{"formula": "Al3YN4", "sg": "Cm", "case": "substitutional Mn on the Al site, an ordered alloy, on the 2a site with 4 N neighbours at a mean 1.95 Å", "xc": "DD-RSH-CAM", "nearest-neighbor Mn-N distance (charge state +3) [angstrom]": 1.88, "manganese displacement from the lattice site in the +3 charge state [angstrom]": 0.10, "nearest-neighbor Mn-N distance (charge state +1) [angstrom]": 1.88, "manganese displacement from the lattice site in the +1 charge state [angstrom]": 0.13, "nearest-neighbor Mn-N distance (charge state 0) [angstrom]": 1.90, "manganese displacement from the lattice site in the 0 charge state [angstrom]": 0.08}